First-principles data

According to GGA-PBEsol, BaTiO$_2$S (P4/mmm) (on the lattice of PbTiO2S) has a hole effective mass m$_h$* harmonically averaged over directions of 0.495 m0.